Computed values

[r2SCAN+rVV10//rev-vdW-DF2] reaction MoO2(acac)2* → MoO2(CH3C(O)CC(CH3)O)(acac)* + H* on Mo(110) precovered with 4.6 H per nm², 1.75 nm² cell, acac: acetylacetonate (remark: the same calculation in rev-vdW-DF2 missed its lab check on clean surfaces' barriers): energy of the transition state relative to the gas-phase reactant = -5.86 eV, energy of the transition state less that on the clean surface, both relative to the gas = 0.12 eV
[RPBE//rev-vdW-DF2] elementary step Ru(acac)2(CO)₂(ads) → Ru(acac)(CO)₂(ads) + acac(ads) on B-precovered Ru(0001) (23.9 B/nm²), 1.59 nm² cell, acac: acetylacetonate (remark: the surface itself rearranges; the search may have missed a lower arrangement of the layer; only an estimate, as no saddle converged): energy of the transition state relative to the gas-phase reactant = 2.53 eV
[r2SCAN+rVV10//rev-vdW-DF2] SiH₂Cl₂(ads) → SiHCl₂(ads) + H(ads) on Me-amd-precovered (3.2 nm⁻²) Co/Si-terminated CoSi(100), 1.56 nm² cell, Me-amd: N,N'-dimethylacetamidinate (remark: the same calculation in rev-vdW-DF2 missed its lab check on clean surfaces' barriers; the layer has a lower arrangement that the search missed; any barrier to entering the layer is left out; only an estimate, as no saddle converged; the slab's lower magnetic state isn't used; the top lies below the separated reactants or products): energy of the transition state relative to the gas-phase reactant = -0.76 eV
[RPBE//rev-vdW-DF2] the reaction Cu(hfac)(vtms)* → Cu(CF3C(O)CC(CF3)O)(vtms)* + H* on Al-terminated θ-CuAl2(001) precovered with 15.9 Al per nm², 1.83 nm² cell, hfac: hexafluoroacetylacetonate, vtms: vinyltrimethylsilane, SiC5H12 (remark: the barrier may be far too high, as the path may not begin at the reactant's lowest pose): energy of the transition state relative to the gas-phase reactant = 1.29 eV
[RPBE//rev-vdW-DF2] reaction Ni(tmeda)Cl2* → NiCl2* + tmeda* on Ni/Si-terminated NiSi(111) precovered with 7.8 Ni per nm², 1.54 nm² cell, tmeda: tetramethylethylenediamine (remark: the path may rise further; only an estimate, as no saddle converged; may be bound too weakly, as this method favours another spin): energy of the transition state relative to the gas-phase reactant = -0.52 eV
[RPBE//rev-vdW-DF2] reaction Ni(acac)2* → Ni(acac)* + acac* on Al/Ni-terminated NiAl(110) precovered with 7.3 CH3 per nm², 1.64 nm² cell, acac: acetylacetonate (remark: the layer rearranges into a higher form than its reference, and a lower one may exist; getting through the layer probably has a higher barrier; DFT didn't follow the whole path): energy of the transition state relative to the gas-phase reactant = 2.52 eV
[r2SCAN+rVV10//rev-vdW-DF2] splitting of surface-bound SiH₃Cl into adsorbed SiH₂Cl and one hydrogen adatom on the silicon-terminated (101̄2) face of TaSi₂ precovered with 6.5 iodine atoms per square nanometer, 1.53 nm² cell (remark: the same calculation in rev-vdW-DF2 missed its lab check on clean surfaces' barriers; the barrier may be far too high, as the path may not begin at the reactant's lowest pose; the surface itself rearranges; the layer rearranges into a higher form than its reference, and a lower one may exist; the search may have missed a lower arrangement of the layer; getting through the layer probably has a higher barrier; the top lies below the separated reactants or products): energy of the transition state relative to the gas-phase reactant = 0.62 eV
[optB88-vdW//rev-vdW-DF2] the reaction RuCl4* → RuCl3* + Cl* on Ru/Si-terminated CsCl-type RuSi(110) precovered with 12.3 H per nm², 0.97 nm² cell (remark: the same calculation in rev-vdW-DF2 missed its lab check on clean surfaces' barriers; the saddle has no imaginary mode on a rigid slab; the layer rearranges into a higher form than its reference, and a lower one may exist): energy of the transition state relative to the gas-phase reactant = -1.71 eV, energy of the transition state less that on the clean surface, both relative to the gas = 2.16 eV
[RPBE//rev-vdW-DF2] the reaction CH3CH2I* → CH2CH2I* + H* on Rh(111) precovered with 1.9 (EtCp) per nm², 1.57 nm² cell (remark: the barrier may be too high, as the path starts above the reactants' lowest state; any barrier to entering the layer is left out; only an estimate, as no saddle converged; a reactant or product has no intact minimum; further bonds break past the saddle): energy of the transition state relative to the gas-phase reactant = 1.49 eV
[r2SCAN+rVV10//rev-vdW-DF2] surface reaction Ti(CH₃)Cl₃* → Ti(CH₂)Cl₃* + H* over Al-terminated Al₃Ti(110) with a preadsorbed H density of 17.1 per nm², 1.4 nm² cell (remark: the same calculation in rev-vdW-DF2 missed its lab check on clean surfaces' barriers; the search may have missed a lower arrangement of the layer; a lower path may have been missed; any barrier to entering the layer is left out): energy of the transition state relative to the gas-phase reactant = 0.15 eV
[RPBE//rev-vdW-DF2] surface reaction NbI₅* → NbI₄* + I* over Si-terminated NbSi₂(101̄2) with a preadsorbed I density of 5.2 per nm², 1.53 nm² cell (remark: any barrier to entering the layer is left out; only an estimate, as no saddle converged; the top lies below the separated reactants or products): energy of the transition state relative to the gas-phase reactant = -0.10 eV
[r2SCAN+rVV10//rev-vdW-DF2] the reaction WOCl4* → WCl4* + O* on Si-terminated tetragonal WSi2(112) precovered with 5.6 I per nm², 1.24 nm² cell (remark: the same calculation in rev-vdW-DF2 missed its lab check on clean surfaces' barriers; the layer has a lower arrangement that the search missed; the barrier may be too high, as the path starts above the reactants' lowest state; the surface itself rearranges; the layer rearranges into a higher form than its reference, and a lower one may exist; may include a further rebuilding of the surface): energy of the transition state relative to the gas-phase reactant = 0.40 eV